Computed values

B3 aluminum antimonide, Br substitutional on Sb by G₀W₀@r²SCAN + r²SCAN+rVV10 relaxation energies (remark: spin-orbit coupling matters here, and is left out; not converged with the cell's size; not checked against measurements) -> (2+/0) CTL above the VBM 0.97 eV